Computed values

The reaction GeH3Cl(g) → GeH3* + Cl* (dissociative adsorption) at two neighbouring rebonded atoms at a step's foot (bare Si and bare Si) on otherwise hydrogen-terminated Si(001) 2x1 surface with rebonded SB-type steps (4.73 nm² supercell) was studied in r2SCAN+rVV10, where its Ge-Si bond length of the newly formed bond in the product equals 2.38 Å and its Cl-Si bond length of the newly formed bond in the product equals 2.09 Å.